DFT results

bare Ru(0001), surface Ru atom (bonded to 9 Ru, and to P of the adsorbate; 0.1 Å above the adsorbate-free surface's top heavy atom; one of 3 alike) beside reacted PCl3 (split into P (on Ru) and 3 × Cl (on Ru)), coverage 0.99 per nm² by r2SCAN+rVV10 (remark: other products may be lower) -> shortest Ru–Ru bond length 2.55 Å, longest Ru–Ru bond 2.86 Å, substrate–adsorbate bond distance d(Ru–P) 2.29 Å